Simulation summary

DFT-LDA predicts that Br₂Sb₂SeTe (Pm, No. 6) has an energy of mixing ΔE_mix (reference states: SbTeBr and SbSeBr, both in space group P3m1) of 4.676 meV atom⁻¹.